r²SCAN run on monoclinic CsRb3As4O8 in Pm finished: energy of mixing from RbAsO2 and CsAsO2 in the Pbcm structure = 5.161 meV/atom